[rVV10] MnCo2Ge (space group Fm-3m): average DOS within approximately ±0.4 eV of the Fermi level = 0.387 states/eV per atom, near-EF spin polarization = 66.99 %, largest on-site spin moment = 2.948 Bohr magnetons; vs experiment: ordered moment = 3.61 μB (for Mn, spin moment, neutron scattering)